DFT results

wurtzite AlN in P63mc, Fe on Al's site, charge -1, spin 2, about Cs symmetry, nucleus: Al with 4 N at 1.86 to 1.90 Å, 3.05 Å from the atom with the most spin by HSE06 -> quadrupole coupling constant CQ(²⁷Al) -2.29 MHz, quadrupole asymmetry parameter 0.28, integrated spin magnetization in the atom's Voronoi volume 0.006 electrons, l = 0 projected spin population in the atom's PAW sphere 0.001 electrons, p-projected spin magnetization within the atom's PAW sphere 0.002 electrons, d-projected spin magnetization within the atom's PAW sphere 0.002 electrons
pristine Cu(111), Cl atom (bonded to Si, and to Cu of the surface; one of 2 alike) of intact adsorbed SiCl3, surface concentration Γ = 1.14 nm⁻² by r2SCAN on r2SCAN+rVV10 geometries -> ground-state partial charge on Cl from Bader analysis -0.73 e, Bader charge on core-ionised Cl, counting the hole's positive charge -0.08 e, adsorbate Bader electron gain in the core-hole state (overstates charge transfer) 0.57
molybdenum monophosphide (MoP) in P-6m2, No. 187, Bi diffusing by the vacancy mechanism, on the P sublattice, in a pair with one P vacancy by PBEsol on r2SCAN geometries (remark: not checked against measurements) -> impurity–vacancy binding energy (positive if attractive) 0.17 eV
amorphous mixed oxide of indium, gallium and zinc in the atomic proportions 3:1:1, Zn atom (bonded to 4 O; 2.35 Å from the defect) at an O vacancy (charge 0; the missing O was bonded to 2 In and 2 Zn; nearest metals In at 1.6 Å, In at 1.8 Å, Zn at 2.3 Å, Zn at 2.5 Å and Zn at 3.2 Å) by r2SCAN (remark: not checked against measurements; a learned potential made the glass; includes a lasting rearrangement of the glass; with the core hole its sign may differ) -> initial-state ΔBE(Zn 1s) vs. the Zn mean in the defect-free film 0.24 eV, ΔEB(Zn 1s, initial state) with respect to the same site in the defect-free cell 0.53 eV